Q: What does HISS give for V_O with NH added, near the amorphous SiO$_2$/amorphous InGaZnO$_4$ interface (a-InGaZnO$_4$ side of interface 1, d = 3.3 Å) (remark: one site in one model; shallow levels aren't counted; the passivant doesn't stay bonded at the defect; includes a wider rearrangement of the stack)?
A: The stable charge with the Fermi level at the VBM of amorphous InGaZnO4 is 4 e and the stable charge with the Fermi level at the CBM of amorphous InGaZnO4 is 0.00 e.

Task: estimate the DFT-r2SCAN result for V_O with NH added, near the amorphous Al$_2$O$_3$/amorphous InGaZnO$_4$ interface (a-Al$_2$O$_3$ side of interface 1, d = 5.1 Å) (remark: one site in one model; shallow levels aren't counted).
Answer: stable charge with the Fermi level at the VBM of amorphous InGaZnO4 2 e and stable charge with the Fermi level at the CBM of amorphous InGaZnO4 0.00 e